Computed values

Within BEEF-vdW, FrAuCu2S2 (C2/m) is found to have a formation energy from the elements of -0.59 eV/atom.

Within DFT (r2SCAN), Ti3TaCo4Ga4 (Pmm2, orthorhombic) (remark: doubtful: it includes the strain energy of another functional's geometry) is found to have a formation energy from the elements of -0.25 eV/atom.

Within DFT (PBEsol), In5N3As2 (I4/mmm, tetragonal) is found to have a formation energy from the elements of 0.39 eV/atom.

Mo2AlN (P63/mmc, hexagonal) was studied in SevenNet-0 (machine-learned potential) (remark: doubtful: it relaxed to a cell whose proportions differ from the given one's by over 8%), where its formation energy from the elements equals -0.41 eV/atom.

NdMgPO (R-3m, rhombohedral) was studied in MACE-MPA-0 (machine-learned potential), where its formation energy from the elements equals -2.03 eV/atom.

Ba3Bi2O7 (I4/mmm) was studied in MACE-MPA-0 (machine-learned potential), where its formation energy from the elements equals -2.10 eV/atom.

Within PET-OMAD-S (machine-learned potential), Au4B (R-3m, rhombohedral) is found to have a formation energy from the elements of 0.22 eV/atom.

Within hybrid DFT (HSE06), LaRuRhPt3 (Imma, orthorhombic) is found to have a formation energy from the elements of -0.60 eV/atom.

Within DFT (PBEsol), BiGaCl6 (R-3, rhombohedral) is found to have a formation energy from the elements of -1.04 eV/atom.

Within DFT (PBEsol), Hf4C3N (Cmmm, orthorhombic) is found to have a formation energy from the elements of -1.32 eV/atom.

NaCuSe (P63/mmc, hexagonal) was studied in DFT-LDA, where its formation energy from the elements equals -0.61 eV/atom.

Pb3Cd2Se2Te3 (Immm) was studied in DFT (PBEsol), where its formation energy from the elements equals -0.37 eV/atom.

Sc2SbSe (R-3m, rhombohedral) was studied in DFT (PBEsol), where its formation energy from the elements equals -1.32 eV/atom.

TaNiAgAl (F-43m) was studied in DFT (r2SCAN), where its formation energy from the elements equals 0.02 eV/atom.

Within r²SCAN+rVV10, WSTe (Cm, monoclinic) is found to have a formation energy from the elements of -0.48 eV/atom.

Within DFT (r2SCAN), SrCaMgH6 (P3m1) is found to have a formation energy from the elements of -0.51 eV/atom.

Within DFT (r2SCAN), Tl2MnF6 (P-3m1, trigonal) is found to have a formation energy from the elements of -2.48 eV/atom.

Within DFT (r2SCAN), CuSiP2 (Ima2) is found to have a formation energy from the elements of -0.17 eV/atom.

Cr6O (P-31m, trigonal) was studied in DFT (PBEsol), where its formation energy from the elements equals -0.14 eV/atom.

ReFe5Ni (R3m, rhombohedral) was studied in DFT (PBEsol), where its formation energy from the elements equals 0.15 eV/atom.

Within WC, AuBiAs (P213, cubic) is found to have a formation energy from the elements of 0.05 eV/atom.

Sc4In3Te (Cmmm, orthorhombic) was studied in AM05 (remark: doubtful: it includes the strain energy of another functional's geometry), where its formation energy from the elements equals -0.41 eV/atom.

Within rev-vdW-DF2, Mo3S4Te2 (P-3m1, trigonal) is found to have a formation energy from the elements of -0.53 eV/atom.

Within SevenNet-l3i5 (machine-learned potential), OsSbP (Pmn21, orthorhombic) is found to have a formation energy from the elements of -0.29 eV/atom.